With MS2, we obtain for an atomically thin sheet of Cd2SeTe a density of states within about 0.2 eV of the Fermi energy of 0.183 states/eV per atom.